With DFT (r2SCAN), we obtain for the 90 O atoms in amorphous multicomponent oxide with In, Ga and Zn cations in a mole ratio of 5:1:6 (quenched structure 5, no defects) (remark: not checked against measurements; a learned potential made the glass) a standard deviation over atoms of the initial-state O 1s shift of 0.34 eV, a lowest initial-state O 1s binding-energy shift (relative to their mean) of -0.65 eV and a highest initial-state O 1s binding-energy shift (relative to their mean) of 0.97 eV.